Compound & Symmetry & Functional & Remark & Net moment [μB/atom] \\
\hline
MnSnF6 & Fm-3m, no. 225 & MGGAC & not the ground state & 0.63 \\